Computed values

Compound; System; Theory; Remark; E_sol vs. Gd2O3 (bixbyite, consumed) and HfO2 (monoclinic, released) [eV per Gd]
freestanding (101)-oriented tetragonal Hf0.5Zr0.5O2 (P42/nmc) thin film with a thickness of 6 cation layers; indexed on a 3.6 × 3.6 × 5.2 Å cell, Hf and Zr in alternate planes, with 2 H2O taken up on each face, doped with 2 Gd for Hf and 1 O vacancy per 45 Å² cell, dopants in the second cation layer at the face with the higher vacuum level before doping; r²SCAN+rVV10; "not checked against measurements; includes a lasting rearrangement of the host; includes a move of the O vacancy to the surface"; -0.463
freestanding HfO2 membrane with (111) faces and 6 cation layers, derived from the monoclinic P21/c polymorph; bare, doped with 2 Gd for Hf and 1 O vacancy per 49 Å² cell, dopants in the outermost cation layer; one-shot HSE06 on r²SCAN+rVV10 orbitals and geometries; not checked against measurements; -0.378